Calculations on monoclinic titanium dichloride (C2/m, No. 12) with HSE06+D3 yield a mean atomic volume of 19.9 Å3/atom.
Calculations on Sb_As (site 2 of 2) in orpiment (arsenic(III) sulfide) (site fraction 1/16) with r2SCAN+D3(BJ) yield a lattice constant a of 4.291 Å, a cell length b of 9.657 Å, a cell length c of 12.22 Å, a ⟨d⟩ from the doped site to its 3 NNs of 2.472 Å and a volumetric strain based on volume per atom of 0.850 %.
With MS1, we obtain for Rh6Mg4InGa (I4/mmm) (remark: doubtful: it includes the strain energy of another functional's geometry) a ΔE_mix vs. P4/mmm Rh3Mg2In and P4/mmm Rh3Mg2Ga of 19.52 meV per atom.
Calculations on BeAg2SnTe2S2 (C2) with r2SCAN meta-GGA yield a mean atomic volume of 25.5 Å3/atom.
With WC, we obtain for the (010) surface of orthorhombic sodium carbide (Immm, No. 71) (d_slab = 16.2 Å) an electron affinity (EA) of 2.15 eV.
Calculations on the (110) surface of tetragonal intermetallic Hf2PdAu3 (P4mm, No. 99) (d_slab = 4.9 Å) with r2SCAN meta-GGA yield a density of states N(E) averaged over approximately EF ± 0.2 eV of 0.658 states/eV per atom.
With PET-MAD-S 1.6 (machine-learned potential), we obtain for CsK2Cl3 (Immm) (remark: without LO-TO splitting) an ω_max(Γ) of 161 cm⁻¹.
Calculations on orthorhombic ordered Mg0.2Hg0.8Se0.6S0.2Te0.2 (C2221, No. 20) with DFT (PBEsol) yield a mean atomic volume of 28.6 Å3/atom.
Calculations on the (110) surface of Cs2KRhF6 (Fm-3m) (6.4 Å film) with HSE06 hybrid DFT yield an IP of 5.76 eV.
Calculations on monoclinic Sr2Bi2O2S3 (C2/m, No. 12) with HISS yield a calculated band-gap energy of 2.35 eV.
With r2SCAN+rVV10, we obtain for Rh3Sn4 (C2/m) (remark: doubtful: it includes the strain energy of another functional's geometry) a formation energy per atom of -0.46 eV/atom.
Calculations on a (11-20) thin film of strontium mercury oxide SrHgO2 (~12 Å thick) with HSEsol yield an IP of 5.37 eV.
Calculations on the (100) surface of tetragonal Sc4CS3 (I4/mmm, No. 139) (d_slab = 7.6 Å) with HISS yield a calculated band-gap energy of 0.00 eV.
Calculations on O_i (q = 0) in orthorhombic tantalum cobalt boride TaCo2B4 (Immm, No. 71) (periodic cell with 35 atoms) with r2SCAN meta-GGA yield a density of states N(E) averaged over approximately EF ± 0.4 eV of 0.355 states/eV per atom.
Calculations on V_Au (q = 0) in hexagonal intermetallic Au3Ag (P63/mmc, No. 194) (periodic cell with 24 atoms) with TM yield a density of states N(E) averaged over approximately EF ± 0.4 eV of 0.266 states/eV per atom.
Calculations on orthorhombic InAl2NP2 (Imm2, No. 44) with SevenNet-0 (machine-learned potential) yield a mean atomic volume of 18.7 Å3/atom.
With N12, we obtain for NiPtBi2 (P-3m1) a density of states N(E) averaged over approximately EF ± 0.2 eV of 0.566 states/eV per atom and an average vF of 7.271 10⁵ m/s.
With HSE06 hybrid DFT, we obtain for Se_S (site 3 of 5) in rhombohedral magnesium lead tin sulfide MgPb2Sn2S5 (R3m, No. 160) (site fraction 1/15) (remark: doubtful: it includes the strain energy of another functional's geometry) a ΔE_sub of 0.04 eV.
Calculations on the (010) surface of monoclinic ordered In0.25Al0.75P0.75As0.25 (Cm, No. 8) (d_slab = 7.9 Å) with HSE06 hybrid DFT yield an IP of 6.04 eV.
With HSE12, we obtain for Ga substituting for Mg (site 1 of 4) in Mg9In2Al (P4/mmm) (1 in 36) a density of states N(E) averaged over approximately EF ± 0.4 eV of 0.335 states/eV per atom.
Calculations on the (010) surface of orthorhombic sodium thallium iodide Na4TlI5 (Immm, No. 71) (d_slab = 6.6 Å) with MS-B86bl yield a calculated band-gap energy of 3.99 eV.
With r2SCAN meta-GGA, we obtain for the (110) surface of orthorhombic intermetallic SrMg2Au (Cmcm, No. 63) (d_slab = 12.3 Å) an E_surf of 0.82 J m⁻².
Calculations on the (100) surface of CoPtNi2 (I-4m2) (3.6 Å film) with HISS (remark: doubtful: it includes the strain energy of another functional's geometry) yield an E_surf of 1.56 J m⁻².
Calculations on a substitutional vanadium impurity at the Mo site in tetragonal intermetallic MoCuAl4 (P4/mmm, No. 123) (site fraction 1/4) with r2SCAN meta-GGA yield a lattice constant a of 3.959 Å, a cell length c of 6.555 Å, a ⟨d⟩ from the doped site to its 8 NNs of 2.677 Å and a volumetric strain based on volume per atom of 0.637 %.